DFT results

We ran HISS on nitrogen incorporated in place of oxygen in a low-density amorphous InGaZnO₄ network (mass density 5.24 g/cm³) (O site, d(O–Ga) = 1.86, 1.90 Å and d(O–Zn) = 2.03, 2.27 Å in the pristine structure) (remark: a learned potential made the glass; not checked against measurements, and a related check on crystals missed; a single hole may be bound too weakly; one site in one model) and found that its transition level ε(-/0) measured down from the CBM is 1.63 eV and its transition level ε(-/0) measured from the VBM is 1.72 eV.
When a Cl atom (bonded to 2 Zr of the surface) of reacted AlCl3 (split into AlCl2 (on O and Zr) and Cl (on Zr)) on pristine monoclinic ZrO₂(1̄11) (adsorbed at an areal density of 0.75/nm²) is calculated with HSE06 ΔSCF on r2SCAN+rVV10 geometries (remark: its lab check passed, but had no case like this; other products may be lower), the BE(Cl 2p3/2) relative to E_vac of the surface prior to adsorption (single-line experimental calibration) is 203.29 eV.
When the bond-breaking step RuO₂* → RuO* + O* on iodine-precovered ruthenium (0001), 5.9 I nm⁻² (supercell area of 1.02 nm²) is calculated with harmonic transition-state theory on r2SCAN+rVV10//rev-vdW-DF2 (remark: the same calculation in rev-vdW-DF2 missed its lab check on clean surfaces' barriers; the barrier may be too high, as the path starts above the reactants' lowest state; any barrier to entering the layer is left out), the log10(sr) at 300 °C, with sr the reactive sticking coefficient without blocking by the layer is 0.0.
We ran transition-state theory on rev-vdW-DF2//r2SCAN+rVV10 on the reaction W(CO)6 → W(CO)5* + CO at a full inhibitor layer of (dimethylamino)trimethylsilane (bound by SiMe3(NMe2) + H* → SiC3H9* + C2H7N; 2.7 per nm²) on amorphous Al₂O₃ with 7.2 OH/nm² (in-plane cell area 1.11 nm², pressure of the gas 10 Pa) (remark: not checked against measurements; one patch of a glass that a learned potential made; the slab has a lower form; with estimated vibrations) and found that its log₁₀ of the net reaction rate per surface site (s⁻¹) at 150 °C, side reactions ignored is -32.7, its log₁₀ of the net reaction rate per surface site (s⁻¹) at 250 °C, side reactions ignored is -26.6 and its log₁₀ of the net reaction rate per surface site (s⁻¹) at 350 °C, side reactions ignored is -22.4.
We ran CCSD(T)//ωB97X-D3(BJ) on the gas-phase dissociative electron attachment e⁻ + SiMe(NH2)3 → SiMe(NH2)2 + NH2⁻ (remark: not checked against measurements) and found that its minimum energy thermochemically required for the reaction at 0 K is 4.07 eV.
When a C atom (bonded to 3 H and In; one of 3 alike) of intact adsorbed InMe3 on (0001)-oriented β-Si₃N₄ with surface concentrations of 6.0 × 10¹⁴ NH₂/cm² and 6.0 × 10¹⁴ NH/cm² (adsorbed at an areal density of 0.67/nm²) is calculated with HSE06 ΔSCF on r2SCAN+rVV10 geometries (remark: not checked against measurements), the C 1s binding energy shift with respect to C bound to 3 H and one In in gaseous trimethylindium is -2.19 eV.
We ran optB86b-vdW on a bilayer of WSSe (S-W-Se from the bottom) on MoSe2 in AbA AbA stacking (sites lettered from the bottom, anions in capitals, strained to a common lattice) (remark: not checked against measurements) and found that its potential step ΔV (upper minus lower vacuum) is 682.3 mV.
When the formation of [Cu(C₂H₃O₂)(H₂O)₅]⁺ from [Cu(H₂O)₆]²⁺ and C₂H₃O₂⁻ with release of H₂O in aqueous solution (ligand, in any protonation state: acetate) is calculated with ωB97M-V/SMD//B3LYP-D4 with 12 explicit outer waters (remark: this method missed its lab check; the method's mean absolute error on like measurements is 1.8 log units), the log10 of the complex formation constant at 25 °C is 2.7 and the standard reaction free energy ΔG° at 25 °C is -15.5 kJ/mol.
We ran optB88-vdW//rev-vdW-DF2 on the reaction CH3N(C)CCHN(CH2)CH2* → CH2N(CH2)CHC* + CH3NC* on Ni-terminated δ-Ni2Si(100) (axes b < a < c) (remark: the same calculation in rev-vdW-DF2 missed its lab check) and found that its transition-state energy relative to the adsorbed reactant is 0.96 eV.
We ran HSE06-D3(BJ)//r2SCAN+rVV10 on a full inhibitor layer of butyl(dimethylamino)dimethylsilane (bound by SiMe2(nBu)(NMe2) + H* → SiC6H15* + C2H7N) on amorphous SiO₂ with 4.1 OH/nm² (1.45 nm² surface unit cell, packing density 2.1 molecules/nm²) (remark: r2SCAN+rVV10 missed its lab check on layers' densities and losses; one patch of a glass that a learned potential made; the slab has a lower form) and found that its mean per-molecule reaction energy (ΔE) is -1.29 eV and its reaction energy of re-inserting the least stable molecule into the layer is -1.43 eV.
We ran transition-state theory on optB88-vdW//r2SCAN+rVV10 on HfCl4 adsorbed on clean (100) surface of TiN (surface cell area 1.16 nm²) (remark: not checked against measurements) and found that its Arrhenius parameter Ea of molecular desorption at 250 °C is 3.23 eV, its log10 k_des (k_des in s⁻¹) for desorption of the intact molecule at 150 °C is -20.2, its log10 k_des (k_des in s⁻¹) for desorption of the intact molecule at 250 °C is -12.8, its log10 k_des (k_des in s⁻¹) for desorption of the intact molecule at 350 °C is -7.8 and its log10 k_des (k_des in s⁻¹) for desorption of the intact molecule at 450 °C is -4.3.
When the transition state of the gas-phase ligand exchange B(CH3)3 + Si2H6 → BH(CH3)2 + CH3SiH2SiH3 (singlet path) is calculated with ωB97X-D3(BJ), the imaginary frequency ν‡ (absolute value) is 184 cm-1, the B–Si bond length (additional bond between the reactants) is 2.22 Å, the Mayer bond order (MBO) of the additional B–Si bond linking the reactants is 0.32 and the Hirshfeld group charge Q of the atoms originating from the first reactant is -0.06 e.
We ran DFT-PBEsol on La-doped wurtzite GaN with La on 8.33% of cation sites ((0001) film, 0% biaxial strain, one Ga₄₄La₄N₄₈ SQS) (remark: not checked against measurements) and found that its low-frequency dielectric constant for E ⊥ c, clamped cell is 11.77 and its static dielectric constant parallel to c at constant strain, ε∥^S is 13.23.
We ran r2SCAN+rVV10 on a C atom (in CH3; bonded to 3 H, and to 3 Mo of the surface) of the adsorbed product of the step OMe* → O* + CH3* (earlier: OMe is adsorbed alone) on bare Mo(110) (coverage 0.89 per nm²) (remark: the product may have lower forms) and found that its C-H bond length (min) is 1.10 Å, its longest C-H bond distance is 1.12 Å, its length of the shortest bond from carbon to surface molybdenum is 2.30 Å, its d_max(C–Mo_surf) is 2.45 Å and its height relative to the topmost heavy atom of the surface before adsorption is 1.8 Å.
We ran B2GP-PLYP-D3(BJ)//ωB97X-D3(BJ) on the gas-phase dissociative ionization e⁻ + ZnH(tBu) → ZnH⁺ + tBu + 2 e⁻ (remark: not checked against measurements) and found that its minimum energy thermochemically required for the reaction at 0 K is 10.40 eV.
When the gas-phase reaction Al(Me-amd)(CH3)2 → Al(Me-amd) + C2H6 (Me-amd: N,N'-dimethylacetamidinate) is calculated with r2SCAN-D4//PBE0-D3(BJ) (remark: not checked against measurements), the enthalpy of reaction at 298 K is 199.9 kJ/mol.
When F_O-Ti_Hf in ferroelectric orthorhombic hafnia (most stable configuration of each charge state) is calculated with DFT-r2SCAN (remark: its two charges lie on unlike sites or axes; not checked against measurements), the transition level ε(0/+) measured from the VBM is 2.93 eV, the pressure derivative of the (+1/0) level position above the valence-band maximum is 15 meV/GPa and the d[EC − ε(+1/0)]/dP is -4 meV/GPa.
We ran DFT-HSE06 on the point defect N_O in sinoite (disilicon dinitride oxide) (charge +1, spin 1, about Cs symmetry, nucleus: N with 3 Si at 1.69 to 1.74 Å, 2.79 Å from the atom with the most spin, mean of 2 alike) (remark: HSE06, which gave the structure, may spread the hole too far) and found that its p-projected spin magnetization within the atom's PAW sphere is 0.038 electrons.
When the reaction AsH2C(CH3)3(g) → AsHC(CH3)3* + H* (dissociative adsorption) at the two atoms of the upper terrace's last dimer (bare Si and bare Si) on otherwise H-covered Si(001)-2×1 with rebonded SB steps (4.73 nm² cell) is calculated with rev-vdW-DF2//r2SCAN+rVV10 (remark: r2SCAN+rVV10 missed its lab check on barriers), the Ea (relative to the adsorbed state) is 0.45 eV, the ETS − E(separated reactants) is -0.62 eV and the activation energy of the reverse reaction is 1.77 eV.
When a free-standing (111) film of 6 cation layers cut from polar orthorhombic (Pca21) Hf0.5Zr0.5O2 (polar axis c, Hf and Zr in alternate planes, bare) is calculated with r2SCAN on r2SCAN+rVV10 geometries (remark: not checked against measurements), the parent-crystal ΔE vs. bulk monoclinic (P21/c) is 54.6 meV per cation and the vacuum level difference between the polar faces (positive minus negative) is -2.31 eV.
We ran DD-RSH-CAM on the point defect Se_Si in C40 molybdenum disilicide (remark: an unsure finite-size correction; a charge may not be stable; this method missed its lab check) and found that its transition level ε(+/2+) measured from the VBM is 0.15 eV, its transition level ε(+/2+) measured down from the CBM is 0.21 eV, its transition level ε(0/+) measured from the VBM is 0.17 eV and its transition level ε(0/+) measured down from the CBM is 0.19 eV.
When gaseous Ru(CO)3(N2) (name: tricarbonyl(dinitrogen)ruthenium) is calculated with ωB97M-V//ωB97X-D3(BJ), the C(2p) character of the attached electron's orbital at the anion's equilibrium geometry is 30 %, the Ru(4d) character of the attached electron's orbital at the anion's equilibrium geometry is 21 %, the N(2p) character of the attached electron's orbital at the anion's equilibrium geometry is 18 %, the O(2p) character of the attached electron's orbital at the anion's equilibrium geometry is 12 %, the C(2s) character of the attached electron's orbital at the anion's equilibrium geometry is 8 % and the weight of the relaxed anion's excess-electron orbital outside the span of the occupied free-atom shells is 10 %.
When F_C-N_C in 4H-silicon carbide (space group P6₃mc) (4H polytype, charge -1, spin 1/2, on the hexagonal site of C and the quasi-cubic site of C, about C1 symmetry, nucleus: C with 4 Si at 1.87 to 1.93 Å, 4.71 Å from the atom with the most spin) is calculated with DFT-HSE06, the ¹³C hyperfine tensor eigenvalue with the smallest absolute value is 33.7 MHz, the intermediate-magnitude principal value of the ¹³C hyperfine tensor is 34.0 MHz, the A(¹³C) principal value (largest in magnitude) is 44.9 MHz and the core spin-polarisation contribution to the ¹³C Fermi contact term is -3.00 MHz.
When the (3 -1 1) surface of RuAl (space group Pm-3m) (unreconstructed, vicinal to Al-ended (100), lowest-energy edge termination in PBEsol at midway chemical potentials, whose least coordinated atom is Al with 6 neighbours, stoichiometric) is calculated with DFT-PBEsol (remark: not checked against measurements), the γ_surf (chemical potentials midway between the pure elements' limits) is 1.98 J/m2.
When Si-site Ti at the Σ11 symmetric tilt grain boundary with (113) boundary plane and [11̄0] tilt axis in fluorite CoSi₂ (solute coverage of one atom per 0.94 nm²) is calculated with DFT-PBEsol (remark: not checked against measurements), the minimum segregation energy over all sites, relative to a substitutional site in bulk CoSi₂ (negative if bound) is -0.52 eV.
We ran DFT-r2SCAN on an O atom (of a hydroxyl; neighbours In at 2.15 Å (which has 5 O), In at 2.19 Å (5 O); H at 0.982 Å; 0.98 Å from the defect) at interstitial H (charge -1; as a hydroxyl; nearest metals In at 2.7 Å, In at 2.7 Å, In at 2.7 Å, Ga at 2.8 Å and In at 3.2 Å) in amorphous In-Ga oxide (In:Ga = 3:1) (remark: not checked against measurements; a learned potential made the glass; metals trap two of the electrons, and in HSE06 such forms are almost never as stable as charge +1; includes a lasting rearrangement of the glass; without the cell's charged background, about 0.2 eV higher per unit of positive charge; with the core hole its sign may differ) and found that its initial-state oxygen 1s core-electron binding energy minus its mean value in the film without defects is 0.74 eV and its initial-state O 1s core-level shift (CLS) from the same atom's binding energy in the pristine structure is 0.28 eV.
When Si–C bond cleavage in the SiC or SiCO cluster model Si(CH₂SiH₃)F₂-CH₂SiH₃ by OH⁻ in aqueous solution (associative pathway, 3 additional explicit waters, etchant concentration 1 mol/L) is calculated with ωB97M-V/SMD//B3LYP-D4 (remark: this method missed its lab check; the change with temperature is unreliable), the ΔG‡ at 80 °C (maximum rise in G from the reactants or any prior minimum) is 121.0 kJ/mol and the base-10 logarithm of the per-bond Eyring rate in s⁻¹ at 80 °C and an etchant concentration of 1 mol L⁻¹ is -5.0.
When Cl at the Σ11 (332)[11̄0] STGB in fcc Cu (substitutional at Cu site, 3.34 solute atoms/nm²) is calculated with DFT-r2SCAN (remark: the solute changed the boundary's structure), the minimum Cl-Cu internuclear distance is 2.38 Å, the smallest distance between two Cl atoms is 2.53 Å, the Bader charge of the Cl solute is -0.47 e and the grain boundary expansion relative to the clean boundary, measured along the boundary normal is 0.20 Å.
We ran a collision-limit estimate on ωB97M-V//PBE0-D3(BJ) on the gas-phase reaction IrCp(C2H4)2 → Ir(C2H4)2 + Cp (remark: not checked against measurements) and found that its log10(k∞,max/s⁻¹) at 200 °C is -18.5, its log10(k∞,max/s⁻¹) at 300 °C is -11.8 and its log10(k∞,max/s⁻¹) at 400 °C is -7.0.
We ran r2SCAN on r2SCAN+rVV10 geometries on adsorbed atomic F on Ir(111) surface with a 1/4 ML (2×2) oxygen overlayer in fcc hollow sites (adsorbed at an areal density of 0.98/nm²) and found that its Φ (with adsorbate) is 6.12 eV.
We ran HISS on a Si dangling bond (backed by three Si, a model of the Pb1 centre) with added F near the interface of SiO₂ layer on Si(001) (0.7 Å deep in Si, measured from interface 2) (remark: one site in one model; the site was built around H, so may be tight; a lower structure may be missing; not checked against measurements) and found that its ΔE_pass (molecular F₂ reference, EF at Si midgap, negative if exothermic) is -5.09 eV and its reaction energy ΔE of defect + HF → passivated defect + 1/2 H₂ (Fermi level at Si midgap, negative when exothermic) is -2.05 eV.
When interstitial O in amorphous In-Ga-Zn-O with an In:Ga:Zn atomic ratio of 10:1:1 (where, in charge state 0, a peroxide bond joins an O lying 2.29 and 2.37 Å from two In atoms to an O lying 2.07 Å from Zn and 2.18 and 2.30 Å from two In atoms) is calculated with DD-PBE0 (remark: a learned potential made the glass; not checked against measurements, and a related check on crystals missed; one site in one model), the transition level ε(2-/0) measured down from the CBM is 0.95 eV and the transition level ε(2-/0) measured from the VBM is 1.81 eV.